DFT results

When double half-Heusler Ti2Ni2InSb is calculated with HSE06 hybrid DFT, the calculated minimum direct energy gap is 0.60 eV.
We ran r2SCAN meta-GGA on a (0001)-oriented CeInNSe2 surface in R-3m, no. 166 and found that its surface formation energy is 0.03 J m⁻².